First-principles data

- NaCs2AsBr6 (Fm-3m): LDA average volume per atom 31.2 Å³/atom